Computed values

r2SCAN+rVV10 gives amorphous Sb–Se–S (5 at.% Sb, 61 at.% Se and 34 at.% S) (remark: a learned potential made the glass) a dens. of 3.64 g cm⁻³.
r2SCAN+rVV10 predicts that amorphous Zr0.47Si0.29Y0.24Ox (remark: a learned potential made the glass) has a constant-volume specific heat (harmonic approximation, 100 K) of 0.197 J/(g K), a constant-volume specific heat (harmonic approximation, 150 K) of 0.306 J/(g K), a constant-volume specific heat (harmonic approximation, 200 K) of 0.390 J/(g K), a constant-volume specific heat (harmonic approximation, 250 K) of 0.454 J/(g K), a constant-volume specific heat (harmonic approximation, 300 K) of 0.503 J/(g K) and a constant-volume specific heat (harmonic approximation, 400 K) of 0.569 J/(g K).